First-principles data

ScInO2Se (space group P2/m, No. 10) (under 15 GPa) was studied in PET-OMAD-S (machine-learned potential), where its cell volume per atom equals 14.5 Å³ per atom.
Within PW91, ScGaO3 (space group R3c, No. 161) (under 2.5 GPa) is found to have a computed band gap Eg of 3.78 eV.
Within GGA-PBEsol, TaW3Si3Ge (space group Pmm2) is found to have a volumetric mass density of 12.32 g/cc, a mean nearest-neighbour distance of 2.607 Å, a lattice parameter along the a axis of 2.744 Å, a b of 4.829 Å, a lattice parameter c of 9.042 Å and a ⟨d⟩ from the W site to its 12 NNs of 2.770 Å.
LaAgTi2O6 (space group P4/mmm, No. 123) (under biaxial strain of +3.6% in the (001) plane, other dimensions fixed) was studied in PBEsol+U (remark: doubtful), where its harmonic mean of the directional hole effective masses equals 1.596 m_0.
RuNi3Ge4 (space group Pm, No. 6) (ε_[001] = +1.2%, uniaxial) was studied in SevenNet-0 (machine-learned potential) (remark: doubtful: it relaxed to a cell whose proportions differ from the given one's by over 8%), where its cell volume per atom equals 14.1 Å³ per atom.
Within TPSS, ordered Zr0.5Ti0.5O2 (space group P-4m2, No. 115) (under 5 GPa) (remark: doubtful) is found to have a harmonic mean of the directional hole effective masses of 1.132 m_0.
Cu4PtNi2Al (space group R-3m, No. 166) was studied in vdW-DF-cx, where its computed band gap Eg equals 0.00 eV.
CaAgAs (space group P6_3/mmc, No. 194) was studied in MACE-MPA-0 (machine-learned potential), where its VRH shear modulus G equals 25.99 GPa, its Young's modulus E in the Hill approximation equals 66.68 GPa, its elastic modulus C11 equals 113.0 GPa, its elastic modulus C12 equals 55.63 GPa, its elastic modulus C13 equals 29.93 GPa and its elastic modulus C33 equals 52.30 GPa.
Within GGA-PBE, CdZrN2 (space group R-3m, No. 166) (remark: without LO-TO splitting) is found to have a highest phonon wavenumber at q = 0 (without LO–TO splitting) of 567 1/cm.
CdZnNb2S7 (space group C2, No. 5) was studied in DFT-LDA, where its computed band gap Eg equals 0.60 eV.
Within PBE+D3(BJ), AuO2 (space group Cmcm) (-0.8% uniaxial strain along [100]) is found to have a lattice parameter along the a axis of 3.018 Å, a b of 10.80 Å, a lattice parameter c of 5.133 Å, a volumetric mass density of 9.092 g/cc, a mean nearest-neighbour distance of 1.981 Å and a shortest center-to-vertex distance in the O coordination polyhedron of 1.980 Å.
BiSb3Se2Te4 (space group Cm, No. 8) was studied in PBE+D3(BJ), where its cell volume per atom equals 30.2 Å³ per atom.
Within PET-MAD-S 1.6 (machine-learned potential), ordered GaTe0.5Se0.5 (space group P4_2/mcm, No. 132) is found to have a highest Γ-point phonon frequency of the simulation cell of 268.7 1/cm and a configurational energy (Fmmm ordering taken as zero) of 3.481 meV/atom.
AgIn (space group P-6m2) (+1.5% uniaxial strain along [11-20]) was studied in LDA+SOC, where its DOS within ~0.2 eV of EF equals 0.322 states/eV per atom and its average Fermi velocity equals 10.76 10⁵ m/s.
Within GGA-PBEsol, Ta2W2MoN5 (space group P3m1, No. 156) is found to have an E_f of -0.75 eV/atom.
Within MACE-MPA-0 (machine-learned potential), CdMn3Se4 (space group P3m1, No. 156) is found to have an elastic modulus C44 of 12.01 GPa, an isotropic Poisson ratio (VRH) of 0.356, a speed of sound (longitudinal, polycrystalline) of 3.660 km s⁻¹, a polycrystalline shear wave velocity of 1.730 km s⁻¹ and a ΘD (elastic) of 192.0 K.
Ta2NbN3 (space group Pmm2, No. 25) was studied in GGA-PBE, where its DOS within ~0.4 eV of EF equals 0.113 states/eV per atom.
Within PBE+D3(BJ), ordered Mg0.25Cd0.5Zn0.25Te (space group Cm, No. 8) (+4.5% [100]/[010] shear strain) is found to have a computed min. direct gap of 1.052 eV.
In experiments on unstrained ZnSe (wurtzite, P63mc), the band gap is 2.8 eV. wurtzite zinc selenide (under biaxial strain of +3% in the (0001) plane, other dimensions fixed) was studied in GLLB-SC, where its computed min. direct gap equals 2.097 eV.
In the lab, MnBr2 (CdI2 type, P-3m1) shows an ordered moment of 5 μB (for Mn). manganese(II) bromide (MnBr2) (space group C2/m, No. 12) was studied in rVV10, where its VRH shear modulus G equals 10.70 GPa, its Young's modulus E in the Hill approximation equals 27.91 GPa, its maximum site-projected spin moment equals 4.382 μ_B and its isotropic Poisson ratio (VRH) equals 0.304.
Within PBE+D3(BJ), Ti2Cl3I3 (space group Amm2) is found to have an E_f of -1.39 eV/atom.
YInF6 (space group P4/mmm) (-0.75% biaxial strain in the (110) plane) was studied in r²SCAN+SOC (remark: doubtful), where its harmonic mean of the directional hole effective masses equals 3.537 m_0.
Sr2HfTiO6 (space group Amm2) (-1.5% biaxial strain in the (001) plane) was studied in GGA-PBEsol (remark: doubtful), where its effective mass of electrons equals 2.72 m_0.
TiMn5Sn2 (space group Amm2, No. 38) ((100) biaxial strain, ε = +1.5%) was studied in PET-OMat-S (machine-learned potential), where its cell volume per atom equals 15.0 Å³ per atom.